DFT results

hydroxylated monoclinic HfO2(-111), with 2.3 terminal OH and 2.3 bridging OH per nm², then modified (added HCl: 0.8 per nm²), recoil ejection of Cl from the surface, kick along the outward normal to the Cl atom, which has 1 Cl-Hf bond to the surface and is outermost, 1.31 nm² cell at 0 K by r²SCAN molecular dynamics (remark: not checked against measurements; it probably comes clear as an ion, and the cost of making it neutral is counted) -> estimated outward kinetic energy Ek retained by the chlorine atom after ejection by a recoil of 6.114 eV 0.09 eV
initially clean NiAl(110) with 8.7 Cl atoms added per nm², recoil ejection of Cl from the surface, kick along the outward normal to the Cl atom, which has 1 Cl-Ni and 2 Cl-Al bonds to the surface and is outermost, 0.92 nm² cell at 0 K by r²SCAN molecular dynamics (remark: not checked against measurements) -> estimated outward kinetic energy Ek retained by the chlorine atom after ejection by a recoil of 4.08 eV 0.33 eV, estimated outward kinetic energy Ek retained by the chlorine atom after ejection by a recoil of 5.325 eV 1.50 eV
platinum (111) (clean starting surface, added chlorine coverage 1.2 nm⁻²), recoil ejection of Cl from the surface, primary knock-on atom Cl in the topmost position, 3 Cl–Pt bonds to the slab, directed along the normal toward vacuum, 0.80 nm² cell, 0 K by r²SCAN molecular dynamics (remark: not checked against measurements; r2SCAN probably overstates the slab's magnetism) -> estimated outward kinetic energy Ek retained by the chlorine atom after ejection by a recoil of 3.014 eV 0.06 eV, estimated outward kinetic energy Ek retained by the chlorine atom after ejection by a recoil of 4.402 eV 1.47 eV